According to r²SCAN, BaBeO2 (Cmcm, No. 63) has a V/N of 19 A^3/atom. According to r²SCAN+rVV10, Cd7S6Cl2 (P-4m2, No. 115) has a shear modulus G of 11 GPa and a Young's modulus E of 30 GPa. According to r²SCAN, Nb3Ru (Fm-3m, No. 225) has a calculated density of 9.48 g/cm3, an energy above the convex hull of competing phases of 14 meV per atom, a cohesive energy (E_coh) of 6.61 eV/atom and a density of states at the Fermi level of 0.57 per eV per atom. According to r²SCAN+rVV10, the (001) surface of NaAlO2 (Pnma) has a surface energy σ of 0.8 J m⁻². According to r²SCAN, CoNiPt2 (P4/mmm, No. 123) has a largest site-resolved magnetic moment of 2.19 μB, a spontaneous magnetization of 0.82 T, an absolute spin polarisation at the Fermi level of 68 % and an energy by which FM order is favored over the best competing order of 34 meV per magnetic atom. According to r²SCAN, without spin-orbit coupling, over all directions, Li2BeSiSe4 (I-4) has a CBM effective mass of 0.43 m_e. At the r²SCAN+rVV10 level, BaPdC8 (Pmm2, No. 25) shows a formation energy from the elements of 0.0 eV/atom. According to r²SCAN, CoZr7Br6 (R-3, No. 148) has a V/N of 25 A^3/atom. According to r²SCAN, NaLi3Mo6Se8 (R-3, No. 148) has a formation energy from the elements of -0.9 eV/atom. At the r²SCAN level, NbWRe2 (Fm-3m) shows a formation energy from the elements of -0.2 eV/atom. According to r²SCAN, the CoTi3TaO10 (001) surface (C2/m, No. 12) (on: cation) has an adsorption energy of H2O at a cation site of -1.27 eV, an adsorption energy of NH3 at a cation site of -1.90 eV and a H2O adsorption energy minus NH3 adsorption energy on a metal/metalloid cation of 0.63 eV. According to r²SCAN, the Th3CO4 (10-17) surface (R-3m, No. 166) has a surface energy σ of 1.1 J m⁻². According to optB86b-vdW, HfTe5 (Cmcm, No. 63) has a calculated density of 6.80 g/cm3, an energy above the convex hull of competing phases of -5 meV per atom and a density of states at the Fermi level of 0.07 per eV per atom. When HfTe5 (Cmcm) is measured, the density is 6.858 g/cm³ (X-ray lattice constants). At the r²SCAN+rVV10 level, V2O5·3H2O (P1, No. 1) shows a bulk modulus K of 45 GPa. At the r²SCAN level, the BaSrAlTaO6 (11-20) surface (P63/mmc, No. 194) shows a surface energy σ of 1.5 J m⁻². At the G0W0@r²SCAN level, Na3Zn4InF12 (R3) (gap: G0W0) shows a theoretical Eg^dir (G0W0, no excitonic effects) of 6.92 eV.